orthorhombic titanium tantalum silicide (TiTa₂Si₆) [C222]
functional: DFT (PBEsol)
a-axis lattice constant: 4.728 Å
cell parameter along the b axis: 8.219 Å
c: 6.553 Å
calculated density: 7.541 g cm⁻³
mean nearest-neighbour distance: 2.554 Å
d_min(Ta–first shell): 2.603 Å